RuAl(110) (clean surface), surface Ru atom (bonded to 6 Al and 4 Ru, and to Zn of the adsorbate; level with the adsorbate-free surface's top heavy atom; one of 2 alike) beside reacted ZnMe2 (split into CH3Zn (on Ru) and CH3 (on Al and Ru)), surface concentration Γ = 1.00 nm⁻² / RPBE ΔSCF on r²SCAN+rVV10 geometries (remark: its lab check passed, but had no case like this; its calibration, in a metal, may not carry over; other products may be lower) / Ru 3d5/2 BE (vs. E_F, one-point calibration to experiment): 278.60 eV
gas-phase reaction SiCl3(OMe) → SiHCl3 + HCHO / r²SCAN-D4//PBE0-D3(BJ) (remark: not checked against measurements) / enthalpy of activation, ΔH‡, at T = 298 K for one step: 323.9 kJ/mol
gas-phase reaction Y(dmap)3 → Y(dmap)2 + dmap, dmap: 1-dimethylamino-2-propoxo / a collision-limit estimate on r²SCAN-D4//PBE0-D3(BJ) (remark: not checked against measurements; the functionals disagree widely) / maximum possible log10 k∞ at 200 °C, k∞ in s⁻¹: -32.6 / maximum possible log10 k∞ at 300 °C, k∞ in s⁻¹: -23.1 / maximum possible log10 k∞ at 400 °C, k∞ in s⁻¹: -16.5
W in Im-3m, Li migration by the vacancy mechanism, on W's site, paired with a vacancy of W / DFT (r2SCAN) (remark: not checked against measurements) / E_m (3D): 1.87 eV / energy of the highest solute–vacancy exchange transition state above the lowest-energy solute–vacancy pair: 0.57 eV / solute–vacancy binding energy (positive = attractive): 0.03 eV
hydroxylated m-ZrO₂(1̄11) surface (4.5 bridging OH/nm²), reaction O-H* + MoCl5 → O-MoCl4* + HCl, supercell area of 1.33 nm² / r²SCAN+rVV10 (remark: not checked against measurements) / energy of the adsorbed products relative to the separated reactants: -3.30 eV / ΔE_r for non-interacting reactants going to non-interacting products: -2.68 eV / reaction energy for desorption of the gaseous product: 0.62 eV
gaseous ReMe4, name: tetramethylrhenium / ωB97M-V//ωB97X-D3(BJ) (remark: not checked against measurements) / adiabatic ionization potential: 6.22 eV / VEA: 0.45 eV / electron affinity (adiabatic): 0.72 eV / E(neutral) − E(anion) at the anion's equilibrium geometry: 0.89 eV
YAu2Si2 in I4/mmm, (100) top surface, current in that plane and perpendicular to [010], single crystal with fully diffuse surfaces / r²SCAN + a Boltzmann size-effect model (remark: not checked against measurements; its bulk resistivity comes from a calculation that missed its lab check) / resistivity of a 5 nm wide square wire at 295 K: 44.9 uOhm cm / resistivity of a 10 nm wide square wire at 295 K: 31.1 uOhm cm / resistivity of a 20 nm wide square wire at 295 K: 24.1 uOhm cm
reaction Al(Cp)* → Al* + (Cp)* on Al/Sc-terminated Al3Sc(111) / r²SCAN+rVV10//rev-vdW-DF2 (remark: this method puts whole depositions too far uphill) / surface reaction energy ΔE, each adsorbate in its own cell: -0.50 eV
diamond cubic Si in Fd3̄m, no. 227, pair made of substitutional C and substitutional Zn, charge 0, spin 1, about C3v symmetry, nucleus: Si with 4 Si at 2.35 to 2.37 Å, 3.86 Å from the atom with the most spin, mean of 6 alike / DD-PBE0 on HSE06 geometries (remark: the isotropic part lacks core polarization) / ²⁹Si isotropic hf coupling (A_xx + A_yy + A_zz)/3: -6.07 MHz / ²⁹Si anisotropic HFCC A_aniso (A∥ = A_iso + 2A_aniso): -2.39 MHz
the product complex of the gas-phase ligand exchange IrF6 + AlH(CH3)2 → IrHF5 + Al(CH3)2F, quartet / PBE0-D3(BJ)//ωB97X-D3(BJ) (remark: not checked against measurements; strong spin-orbit coupling is left out) / H(298 K) − ΣH(free reactants, 298 K): -483.7 kJ/mol
nitrided SiO2 on Si(001), Si atom (bonded to 3 O at 1.61 to 1.63 Å and 1 N at 1.72 Å; 0.9 Å into the amorphous SiO2 from the interface) in a stack / HSE06 ΔSCF (remark: atoms' shifts narrowly missed their lab check; one small model of the interface; the frozen core made Si's shifts 12% too large in test molecules; includes this model's interface dipole) / Si 2p chemical shift from the average binding energy in the bulk-like region of the elemental Si: 3.49 eV
Mo in Im3̄m, no. 229, F occupying an off-center position inside the Mo vacancy, 108-atom host supercell / DFT (r2SCAN) / Bader charge on F: -0.79 e / closest F-Mo contact: 2.18 Å / distance of the fluorine atom from its nominal lattice position: 1.05 Å / nearest-neighbour coordination of fluorine: 5 / relaxation volume: -1.5 Å³ / lowest eigenvalue of the elastic dipole tensor: -3.2 eV
ligand detachment step [Al(CH₃CH(CH₂)CH₃)(Me-amd)]_ad → [Al(CH₃CH(CH₂)CH₃)]_ad + [Me-amd]_ad on the Al/Co-terminated CoAl(110) slab, Me-amd: N,N'-dimethylacetamidinate / r²SCAN+rVV10//rev-vdW-DF2 (remark: the same calculation in rev-vdW-DF2 missed its lab check; the slab's lower magnetic state isn't used) / activation barrier relative to the adsorbed reactant: 0.18 eV
single molybdenum adatom on Cu(111) whose surface layer is a quarter Mg / transition-state theory on RPBE with r²SCAN+rVV10's prefactor (remark: not checked against measurements; the added element's arrangement is assumed) / adatom hop rate per path along the easy diffusion direction at 25 °C: 760 s⁻¹ / adatom hop rate per path along the easy diffusion direction at 100 °C: 64000 s⁻¹ / adatom hop rate per path along the easy diffusion direction at 250 °C: 1e+07 s⁻¹ / adatom hop rate per path along the easy diffusion direction at 400 °C: 1.6e+08 s⁻¹
Si-H bond cleavage in Si(GeH₃)₂(OH)-H (SiGe cluster model) by aqueous OH⁻, 3 added explicit waters, c(etchant) = 1 mol/L, along the associative path / LC-ωPBE-D3(BJ)/SMD//B3LYP-D4 (remark: this method missed its lab check; the change with temperature is unreliable) / log10 of the pseudo-first-order Eyring rate constant per bond in s⁻¹ at 80 °C and 1 mol/L etchant: 3.4
Sr-doped 180° (010) domain wall (Sr on the Hf site) in the polar orthorhombic Pca2_1 phase of HfO₂, Pbca-type wall (tetragonal X_2⁻ mode changes sign, polar layers in register), net charge -2, defect at fractional position (0, 0, 0) of the nonpolar parent, wall area 53 Å² per defect, wall migration by the shift-across path (O crosses the cation plane) / HSE06 on r²SCAN+rVV10 geometries (remark: not checked against measurements) / activation energy for motion of an equal area of pristine domain wall: 0.930 eV
single Sb adatom on uncoated AlN(101̄0), before reaction with the surface / DFT (PBEsol) (remark: the same calculation in r2SCAN+rVV10 missed its lab check) / E_bind vs. free atom (> 0 if bound): 2.43 eV
dissociative electron capture by gaseous TiCl₂Br₂ to give TiClBr₂ + Cl⁻ / ωB97M-V//ωB97X-D3(BJ) (remark: not checked against measurements; unsure, as CCSD(T) disagrees) / E_th (thermochemical, 0 K): 0.02 eV
an adlayer of atomic F on Hf/N-terminated HfN(100), 1.03 nm² cell / r²SCAN+rVV10//rev-vdW-DF2 (remark: not checked against measurements; the surface itself rearranges; the program warned about an electronic state; may be far too high, as forms that rebuild the surface were set aside) / average formation energy per adsorbed species at 19.5 per square nanometre, relative to F₂ in the gas phase: -4.59 eV
amorphous indium gallium zinc oxide with an atomic ratio of In:Ga:Zn = 5:1:6, Zn atom (bonded to 5 O; 3.97 Å from the defect) at an O vacancy (charge 0; the missing O was bonded to 1 In and 3 Zn; nearest metals In at 1.5 Å, Zn at 1.5 Å, Zn at 2.4 Å, Zn at 2.9 Å and In at 3.5 Å) / LAK on r²SCAN geometries (remark: such values missed their lab check; a learned potential made the glass; it may ionize in a larger cell) / C_Q(⁶⁷Zn): -27.6 MHz
CsCl-type ZnZr / RPBE//rev-vdW-DF2 (remark: not checked against measurements) / enthalpy of formation: -0.27 eV atom⁻¹
decomposition CH₃CCH* → CH₃CC* + H* over MnP-structured RhSi (011), Si termination, axes b < a < c / RPBE//rev-vdW-DF2 (remark: not checked against measurements) / surface reaction energy ΔE, each adsorbate in its own cell: 0.59 eV
hydroxylated monoclinic HfO2(-111), with 2.3 terminal OH and 2.3 bridging OH per nm², Hf atom (bonded to 4 O, and to 2 O of the surface) of intact adsorbed Hf(OMe)4, coverage 0.76 per nm² / HSE06 ΔSCF on r²SCAN+rVV10 geometries (remark: its lab check passed, but had no case like this; a bond of the surface opens; less sure for a transition metal in a compound) / Hf 4f7/2 relative binding energy (substrate line set to zero): 0.14 eV
gaseous Ru(NH2)2, name: diamidoruthenium / ωB97M-V//ωB97X-D3(BJ) (remark: not checked against measurements; a ground state's spin is unsure; a structure keeps a stray imaginary mode) / electron affinity (adiabatic): 1.19 eV
SiC(ads) on PtSi(011) (b < a < c setting) with outermost Si layer / rev-vdW-DF2 (remark: this method missed its lab check) / E_form (ref. CH₄(g), SiH₄(g), H₂(g)): 2.58 eV
O interstitial in amorphous In-Zn-O (In:Zn = 5:1), at a site where it rests at charge 0 as a peroxide ion, with O bonded to In at 2.26 Å, In at 2.33 Å, and O bonded to Zn at 2.06 Å, In at 2.29 Å, In at 2.36 Å, Fermi level at the conduction band minimum, against ½O2 / DD-PBE0 (remark: a learned potential made the glass; not checked against measurements, and a related check on crystals missed; one site in one model) / formation energy at charge 0: 0.35 eV / formation energy at charge -2: -0.99 eV
Al(CH₂CHCH₂)(CH₃)* fragmentation step giving Al(CH₂CHCH₂)* + CH₃* on a NiAl(110) slab with an Al/Ni mixed termination / RPBE//rev-vdW-DF2 / activation barrier relative to the adsorbed reactant: 0.68 eV
CoSi in P2₁3, no. 198, off-center substitutional S at the Co site / DFT (r2SCAN) (remark: not checked against measurements) / formation energy relative to the most stable S site in the extreme Co-rich limit, where a native defect has zero formation energy: 4.51 eV / formation energy relative to the most stable S site in the extreme Si-rich limit, where a native defect has zero formation energy: 1.15 eV / formation energy above that of the most favorable S site, for chemical potentials at the middle of their allowed range: 2.83 eV
reaction AlH(hfac)* → Al(hfac)* + H* on Ir(111), hfac: hexafluoroacetylacetonate / harmonic transition-state theory on RPBE//rev-vdW-DF2 (remark: the barrier may be far too high, as the path may not begin at the reactant's lowest pose) / log10 of the backward rate constant in site⁻¹ s⁻¹ at 300 °C and unit coverages: 7.1
TiO₂:Al,Sb (rutile, 1 Al_Ti + 1 Sb_Ti in 16 f.u.), lowest arrangement found, stress-free, space group Fmm2, the ideal rutile cell's axes a ≤ b, single domain at 0 K and fixed strain / r²SCAN+rVV10 with PBEsol's Born charges and ε∞ (remark: this method missed its lab check; the cell is polar, so this may be a frozen ferroelectric's response; undoped rutile TiO2 comes out much too soft) / ε_r along c between E = −1 and +1 MV/cm: 212 / electric polarisation induced by a 1 MV/cm field in the less polarisable sense of the c axis: 17.99 μC/cm² / stored energy density at 1 MV/cm along c (stiffer field polarity): 8.09 J/cm³ / induced polarization at 1 MV/cm in the softer direction along the c axis: 19.36 μC/cm² / stored energy density at 1 MV/cm along c (softer field polarity): 8.88 J/cm³
thermal RhAl ALD sequence [RhCl(PF₃)₂]2/purge/AlI₃/purge/H₂/purge on Al/Rh-terminated RhAl(110), doses: 10 Pa for 2 s then 100 Pa for 10 s then 100 Pa for 10 s, with 5 s purges / a mean-field microkinetic model on r²SCAN+rVV10//rev-vdW-DF2 (worse than guessing on published processes) (remark: this model missed its lab check; growth from the precursor alone may be false; unlimited, CVD-like growth from an endless supply of gas; the amount may depend on the film's assumed reach) / net GPC (Al, 400 °C): 31 atoms/nm² / net GPC (Rh, 400 °C): 31 atoms/nm²
Si–O bond scission by H₃PO₄ in water for the SiH₃–OSiH₃ cluster model of hydrogen silsesquioxane (HSQ), reactants plus 3 explicit H2O, etchant conc. 1 M, direct non-adduct route / LC-ωPBE-D3(BJ)/SMD//B3LYP-D4 (remark: this method missed its lab check; a lower path may exist) / Gibbs free energy barrier at 25 °C (largest rise from the reactants or any preceding minimum): 59.1 kJ/mol / log10 of the pseudo-first-order Eyring rate constant per bond in s⁻¹ at 25 °C and 1 mol/L etchant: 2.4